First-principles data

Compound, Space group, Functional, Remark, Energy of formation [eV per atom]
Nb4Ru5Zn, "P4/mmm, No. 123", MACE-MPA-0 (machine-learned potential), -, -0.23
LaY6LuSi8, Cm, r2SCAN+rVV10, doubtful: it includes the strain energy of another functional's geometry, -0.88
Hf2TaZr3GaBi2, Amm2, DFT (LDA), -, -0.35
Bi2PdY, "P4/nmm, No. 129", DFT-PBEsol, -, -0.69
Cu2La, "I4_1/amd, No. 141", SG4, doubtful: it includes the strain energy of another functional's geometry, -0.13
RuCoGaGe, F-43m, SevenNet-0 (machine-learned potential), -, -0.24
Cu2O3Zn, "Pmmn, No. 59", DFT-HSE06, doubtful: it includes the strain energy of another functional's geometry, -0.71
CsYLuBr7, Amm2, DFT-PBEsol, -, -2.00
Al9CuRh5, "R3, No. 146", SOGGA11, -, -0.87
SiSn, I213, r2SCAN-L, doubtful: it includes the strain energy of another functional's geometry, 0.38
GeNSc4Sn, "Cmcm, No. 63", BEEF-vdW, doubtful: it includes the strain energy of another functional's geometry, -1.01
InZnZr2, "P4/mmm, No. 123", MS-PBEl, doubtful: it includes the strain energy of another functional's geometry, -0.35